Computed values

- NpAsTe (P4/nmm), +3% uniaxial strain along [001]: HSE06 hybrid DFT magnetic moment 1.16 μB/atom